Compound, System, Theory, Remark, Closest B-W approach [Å], net atomic charge of the B solute from Bader analysis [e], Expansion normal to the boundary relative to the clean boundary [Å]
B at the Σ5 (310)[001] symmetric tilt grain boundary in bcc W, "interstitial, 6.3 solute atoms per nm²", DFT (r2SCAN), the solute changed the boundary's structure, 2.33, -1.14, 0.13